{"compound": "N on O's site near the interface of amorphous HfO2 on amorphous In3GaZn2O8", "system": "2.6 Å into the amorphous In3GaZn2O8 from interface 1", "method": "HISS", "remark": "one site in one model; shallow levels aren't counted; includes a wider rearrangement of the stack; a more oxidized form may be more stable; its depth differs with its charge", "q(E_F = E_VBM), a-In3GaZn2O8 [e]": 5, "stable defect charge for the Fermi level at the bottom of the conduction band of amorphous In3GaZn2O8 [e]": -1}